DFT results

| Compound | Symmetry | Case | Theory | Remark | Result |
|---|---|---|---|---|---|
| V_S near the interface of amorphous HfO2 deposited on monolayer MoS2 | - | 1.5 Å into the monolayer MoS2 from interface 1, total charge 0, reaction: the S vacancy + H2 → 2 H on its cations | r2SCAN+rVV10 + harmonic transition-state theory | one path at one site in one model; a lower spin state wasn't relaxed; only H's modes are counted; no tunnelling; not checked against measurements | forward kinetic isotope effect, k_H/k_D, at 125 °C 1.5; forward kinetic isotope effect, k_H/k_D, at 400 °C 1.6; hydrogen/deuterium rate ratio of the back reaction at 125 °C 1.0; hydrogen/deuterium rate ratio of the back reaction at 400 °C 1.1 |
| amorphous gallium zinc oxide with an atomic Ga:Zn ratio of 1:5 | - | O atom (neighbours Ga at 1.85 Å (which has 3 O), Zn at 1.96 Å (4 O), Zn at 2.02 Å (4 O); 2.94 Å from the defect) at an O vacancy (charge +1; the missing O was bonded to 1 Ga and 2 Zn; nearest metals Ga at 1.7 Å, Zn at 1.9 Å, Zn at 2.3 Å, Zn at 3.3 Å and Zn at 3.6 Å) | LAK on r2SCAN geometries | not checked against measurements; a learned potential made the glass; the structure isn't a minimum in HSE06; this form is never the stable one in HSE06 | ¹⁷O isotropic hyperfine coupling constant -37.2 MHz; smallest-magnitude ¹⁷O A-tensor principal component -27.3 MHz; ¹⁷O hyperfine tensor eigenvalue of second-largest magnitude -27.8 MHz; principal value of A(¹⁷O) with the largest magnitude -56.6 MHz |
| carbon | Fd-3m, cubic | Vac(C), net magnetization 0 μB (q = +2), 1 μB (q = +1) | HISS | this method missed its lab check | charge-state transition level (+/2+) referenced to the VBM 0.30 eV; charge-state transition level (+/2+) under the CBM 5.72 eV |
| near-interfacial regular In-O bond in model 2 of the amorphous SiO2/InGaZnO4 stack, both layers being amorphous | - | 0.4 Å into the amorphous SiO2 from interface 1, total charge 0, reaction: In-O + H2O → In-OH + H-O | r2SCAN+rVV10 | one path at one site in one model; the bonds that change differ from those named; an end point may not be fully relaxed; the path dips below its end; the start differs between HSE06 and r2SCAN; not checked against measurements | reaction energy, ΔE 1.33 eV |
| H-covered AlN(0001)-2×2 with N adatoms | - | neutral Y atom on Al's site, cell area 1.00 nm² | HSE06-D3(BJ)//r2SCAN+rVV10 | its k-points omit Γ, so the gap may be too wide | calculated gap of the thin slab with its surface states (with Y in the top atomic layer (a covered site)) 3.68 eV; highest occupied level of the slab (with Y in the top atomic layer (a covered site), relative to vacuum) -6.14 eV; lowest unoccupied level of the slab (with Y in the top atomic layer (a covered site), relative to vacuum) -2.46 eV; calculated gap of the thin slab with its surface states (with Y in the top atomic layer (a site that bears an adatom)) 4.39 eV; highest occupied level of the slab (with Y in the top atomic layer (a site that bears an adatom), relative to vacuum) -5.83 eV; lowest unoccupied level of the slab (with Y in the top atomic layer (a site that bears an adatom), relative to vacuum) -1.44 eV |
| organosilicate glass (SiCOH) with CH3/Si = 1 (Si22C22O33H66 model) | - | reaction Si-O + H2 → Si-H + H-O of one molecule with one Si-O bond, at one 1.63 Å bond picked for a low transition state, with the attacked Si bonded to 3 O and 1 C, and the leaving O to 2 Si at an angle of 132° to the bond, before the molecule comes | r2SCAN+rVV10 | the glass is a bond-switching model | Bader atomic charge Q of the attacked silicon centre 3.16 e; Bader charge on the leaving O atom -1.64 e |
| reaction SiClI2(a) → SiI2(a) + Cl(a) on IrSi(011), Si termination, b < a < c axis convention | - | - | harmonic transition-state theory on r2SCAN+rVV10//rev-vdW-DF2 | the same calculation in rev-vdW-DF2 missed its lab check on barriers; the saddle has no imaginary mode on a rigid slab | log10(k_f/s⁻¹) at 200 °C 11.3; log10(k_f/s⁻¹) at 300 °C 11.5; log10(k_f/s⁻¹) at 400 °C 11.7; log10(k_rev/s⁻¹) at 300 °C, per site at unit coverages 4.4 |
| Ta(NH2)Cl*-to-Ta(HCl)(NH)* step on an ε-TaN(10-11) slab terminated by N atoms | - | - | r2SCAN+rVV10//rev-vdW-DF2 | the same calculation in rev-vdW-DF2 missed its lab check | transition-state energy relative to the adsorbed reactant 3.22 eV |
| the gas-phase dissociative ionization e⁻ + IrO2I2 → IrOI2 + O⁺ + 2 e⁻ | - | - | ωB97M-V//ωB97X-D3(BJ) | not checked against measurements | thermochemical onset at 0 K 17.02 eV |
| gaseous IrFCl2 | - | name: dichlorofluoroiridium | ωB97X-D3(BJ) | - | harmonic vibrational frequency of mode 1 of 6 (ascending order) 111 cm-1; harmonic vibrational frequency of mode 2 of 6 (ascending order) 144 cm-1; harmonic vibrational frequency of mode 3 of 6 (ascending order) 166 cm-1; harmonic vibrational frequency of mode 4 of 6 (ascending order) 425 cm-1; harmonic vibrational frequency of mode 5 of 6 (ascending order) 433 cm-1; harmonic vibrational frequency of mode 6 of 6 (ascending order) 674 cm-1 |
| Cu2O(100) with 5.6 bridging OH per nm² (a model of copper's native oxide), carrying the product of O-H* + Ru(PhEt)(Et-chd) → O-Ru(PhEt)(Et-chd·H)* | - | H2 adsorbed, surface cell area 1.43 nm² | r2SCAN+rVV10 | - | difference in cell dipole moment, after minus before adsorption (positive if its positive end points outward) 0.00 e Å; ΔE_ZPE of adsorption 0.04 eV; harmonic entropy change of adsorption, ΔS_ads(250 °C, 1 bar) -65 J/(mol K) |
| gas-phase reaction AlH3(NEtMe2) → AlH2(NEtMe2) + H | - | - | a collision-limit estimate on PBE0-D3(BJ) | not checked against measurements | upper-bound log10 k(p→∞) at 200 °C, with k in s⁻¹ -21.6; upper-bound log10 k(p→∞) at 300 °C, with k in s⁻¹ -14.9; upper-bound log10 k(p→∞) at 400 °C, with k in s⁻¹ -10.2 |
| a-TiO2 with a surface OH coverage of 4.1 per nm² | - | reaction O-H* + Ru(tmm)(CO)3 → O-Ru(CO)3(tmm·H)* (Ru(tmm)(CO)3 = tricarbonyl(trimethylenemethane)ruthenium) at a full inhibitor layer of aniline (bound by aniline + OH* → C6H6N* + H2O; 2.7 per nm²), 1.46 nm² supercell, gas pressure 10 Pa | transition-state theory on HSE06-D3(BJ)//r2SCAN+rVV10 | not checked against measurements; an unconfirmed saddle; one patch of a glass that a learned potential made; other bonds change too; with estimated vibrations | log10 of the net rate per site in s⁻¹ at 150 °C, ignoring competing reactions -9.8; log10 of the net rate per site in s⁻¹ at 250 °C, ignoring competing reactions -8.1; log10 of the net rate per site in s⁻¹ at 350 °C, ignoring competing reactions -7.0 |
| gaseous Mo(cod) | - | name: (1,5-cyclooctadiene)molybdenum | r2SCAN-D4//ωB97X-D3(BJ) | the singlet is spin-contaminated, so the true gap is probably about twice this | singlet–triplet splitting ΔE_ST (singlet minus triplet, no ZPE) 0.34 eV |
| V-O bond breaking by H2O2(aq), without O-O scission, in V2O5 modeled as a VO(OH)2-OVO(OH)2 cluster | - | 3 additional explicit water molecules, 1 M etchant, pathway in which the metal first binds the incoming group | ωB97M-V/C-PCM//B3LYP-D4 | this method missed its lab check; the change with temperature is unreliable; the metal has fewer neighbors than in many solids, so may react far more easily than its film; the metal may hold too few waters; ωB97M-V's barriers on metals are below measured ones; forms with a further bridge, which can be much lower, were left out | decadic logarithm of the Eyring–Polanyi rate per bond in s⁻¹ at 80 °C with etchant at 1 mol dm⁻³ 2.4 |
| single hydrogen atom at an oxygen vacancy site in amorphous In-Ga-Zn oxide, cation ratio In:Ga:Zn = 1:4:1 | - | averaged over 3 sites with Ga2Zn1 surroundings | HSE06 | a learned potential made the glass; not checked against measurements | minimum barrier for a single hop converting M–H to hydroxyl, q = +1 1.14 eV; lowest E_m for one H jump from metal to metal, charge +1 2.40 eV |